Calculated properties

## In3AuSr3Ge2 (P-62m, no. 189)
r2SCAN+SOC results
density of states within about 0.2 eV of the Fermi energy: 0.216 states/eV per atom

## BiCuSr (P4/nmm, no. 129), point defect Y(Sr), site fraction 1/8
PBEsol results
ΔE_sub: 0.29 eV

## HgSnS2 (P-3m1, no. 164), point defect Ge(Sn), site fraction 1/9
BLYP results
remark: doubtful: it includes the strain energy of another functional's geometry
ΔE_sub: 0.82 eV

## BeZn7Te8 (Amm2)
DD-r2SCANH results
calculated largest E_g near the Fermi energy: 2.717 eV
calculated energy separation between the highest filled and lowest empty states: 2.717 eV

## ZrPdSb2, thin film exposing the (100) face, thickness ≈ 8 Å, indices referred to the ordered cell
HSE06 results
calculated bandgap: 0.00 eV

## AgPd5 (P4/mmm, no. 123), (101)-oriented surface, 10.7 Å thick
MS1 results
WF: 4.64 eV

## Ge3C2 (I-4m2, no. 119), point defect V(C)[0] (site 1 of 2), 50-site supercell
r2SCAN+SOC results
density of states within about 0.4 eV of the Fermi energy: 0.129 states/eV per atom

## HfMoGa6 (P4/mmm), Ta substituting for Hf, 1 in 4
BEEF-vdW results
density of states within about 0.4 eV of the Fermi energy: 0.424 states/eV per atom

## RuSrGe3 (P63/mmc, no. 194), (11-20)-oriented surface, 6.1 Å thick
PBEsol results
density of states within about 0.4 eV of the Fermi energy: 0.447 states/eV per atom

## SnSi4C (Imm2, no. 44), (100)-oriented surface, 5.4 Å thick
PBEsol results
surface formation energy: 0.98 J m⁻²

## WMnGa2O8 (Cmmm, no. 65)
MACE-MPA-0 (machine-learned potential) results
bulk modulus K: 164 GPa

## Sr2Ba2O3 (Cmm2, no. 35)
MACE-MPA-0 (machine-learned potential) results
formation energy from the elements: -2.20 eV atom⁻¹

## Nb3Ru4In (R-3m), Co substituting for Ru (next to 1 In, 7 Nb and 6 Ru), 1 in 16
r2SCAN results
a: 4.452 angstrom
cell length c: 22.12 angstrom
doped-site bond distance d_avg, averaged over the 14 nearest neighbours: 2.941 angstrom
volume change per atom: -0.393 %

## K2TlInO4 (P2/m)
HSE06 results
calculated largest E_g near the Fermi energy: 2.585 eV
calculated energy separation between the highest filled and lowest empty states: 2.585 eV

## PbKP (P63mc, no. 186), (11-20)-oriented surface, 4.1 Å thick
HSE06 results
calculated bandgap: 1.51 eV

## AlSc2N3 (P21/m, no. 11), (100)-oriented surface, 16.0 Å thick
PET-MAD-S 1.6 (machine-learned potential) results
surface formation energy: 3.83 J m⁻²

## Ag3Pd (Pmmn, no. 59), (100)-oriented surface, 9.3 Å thick
BLYP results
calculated bandgap: 0.00 eV

## YInSe3 (P3m1), Te substituting for Se (next to 1 In), 1 in 27
r2SCAN+D3(BJ) results
ΔE_sub: 0.86 eV

## Sn3PbBa4O12 (Im-3m, no. 229)
r2SCAN results
a: 8.341 angstrom

## α-GaTe, point defect Hg(Ga) (site 1 of 3), site fraction 1/18
r2SCAN+D3(BJ) results
remark: doubtful
total magnetization of the cell: 0.251 Bohr magnetons
largest on-site spin moment: 0.031 Bohr magnetons

## CaSeO3 (P21/c, no. 14), point defect Sb(Se), site fraction 1/8
TM results
calculated largest E_g near the Fermi energy: 3.042 eV
calculated energy separation between the highest filled and lowest empty states: 0.666 eV

## NbRh5, (100) film, about 8 Å thick, with Mo for the outermost Nb
PBEsol results
density of states within about 0.2 eV of the Fermi energy: 1.361 states/eV per atom

## ordered W0.5Mo0.5Ge, thin film exposing the (11-20) face, approximately 10 Å thick, with As on the outermost Ge sites
GAM results
WF: 4.10 eV

## Cu8Ge (I4/mmm, no. 139), point defect Mn(Cu) (next to 10 Cu and 2 Ge), site fraction 1/24
PBEsol results
a: 7.635 angstrom
cell length c: 3.634 angstrom
doped-site bond distance d_avg, averaged over the 12 nearest neighbours: 2.565 angstrom
volume change per atom: 0.569 %

## In2Zn3Ge3N8 (Pm, no. 6), point defect V(N)[0] (site 6 of 8), 32-atom cell, μ_i = μ_i(pure element)
MACE-MPA-0 (machine-learned potential) results
defect formation energy: 1.17 eV

## Cu2NiCo (R3m, no. 160)
PBEsol results
C12: 141.2 GPa
C13: 111.7 GPa
C33: 351.3 GPa
C44: 68.74 GPa
largest on-site spin moment: 1.653 Bohr magnetons
ν_VRH: 0.316

## InCu2Pd (P4/mmm, no. 123)
LDA results
density of states within about 0.4 eV of the Fermi energy: 0.366 states/eV per atom

## Rh4RuHf5, thin film exposing the (110) face, with a thickness of about 9 Å
vdW-DF2 results
WF: 3.85 eV

## ScCo4Sb2 (P42/mnm)
PBEsol results
bulk modulus K: 143 GPa

## ZnO (R3m, no. 160), point defect V(O)[0] (site 1 of 3), O-rich environment, 24 atoms per supercell
PBEsol results
defect formation energy: 3.88 eV

## ZrCs2Se3 (Cmcm, no. 63), point defect V(Se)[0] (6-fold site), 24-site supercell
HSE06 results
average outward breathing displacement of the defect's nearest neighbours: 0.491 angstrom
maximum host-atom displacement Δr_max: 1.190 angstrom

## Au2Sr4BaO8 (I4/mmm, no. 139)
r2SCAN results
formation energy from the elements: -2.23 eV atom⁻¹